Computed values

C-doped monoclinic ZrO2 (P21/c) with C on 1.56% of anion sites and charge-compensating vacancies on 1.56% of O sites, unstrained Zr32CO62 supercell
functional: r2SCAN+rVV10
remark: not checked against measurements
average ion-clamped dielectric constant ε∞: 5.00

monoclinic Hf0.5Zr0.5O2, space group P21/c, with Mg on 6.25% and Ta on 12.5% of cation sites, relaxed lattice parameters and positions (zero stress), one Hf13Zr13Ta4Mg2O64 SQS, no configurational averaging
functional: r2SCAN
remark: not checked against measurements
average ion-clamped dielectric constant ε∞: 4.72

monoclinic (P21/c) HfO2 with Ba on 3.12% of the cation sites and W on 3.12% of the cation sites, stress-free, one quasi-random Hf30BaWO64 cell
functional: r2SCAN
remark: not checked against measurements
average ion-clamped dielectric constant ε∞: 4.64

polar Pca2₁ ZrO2 with cation-site fractions of 6.25% Ba and 12.5% Nb, relaxed lattice parameters and positions (zero stress), one Zr26Nb4Ba2O64 SQS, no configurational averaging
functional: PBEsol
remark: not checked against measurements
average ion-clamped dielectric constant ε∞: 5.72